First-principles data

Within r2SCAN with spin–orbit coupling, hexagonal KMn(CO3)F in P-6c2, No. 188 is found to have a magnetic anisotropy constant of 0.026 MJ/m³ and a magnetic anisotropy energy of 0.015 meV per magnetic atom. tetragonal CrSnGeO6 in P42nm, No. 102 was studied in r2SCAN with spin–orbit coupling, where its magnetic anisotropy constant equals 0.040 MJ/m³ and its magnetic anisotropy energy equals 0.023 meV per magnetic atom.